TiMn2S4 [Cm] / WC / density of states within about 0.2 eV of the Fermi level: 0.619 states/eV per atom / spin polarisation near the Fermi level: -0.40 % / largest spin moment on one atom: 4.200 μB
Ga3Zn [P4/mmm], +1.5% uniaxial strain along [110] / GGA-PBEsol / computed band gap: 0.00 eV
Al3Fe2 [P-3m1] / r²SCAN (remark: not the ground state) / net moment: 0.85 μB per atom
Al5Cu2 [R-3m], +1.6% biaxial strain in the (0001) plane, other dimensions held / GGA-PBEsol / density of states within about 0.2 eV of the Fermi level: 0.350 states/eV per atom / energy relative to the unstrained cell: 4.777 meV/atom / mean in-plane stress, positive in tension: 3.249 GPa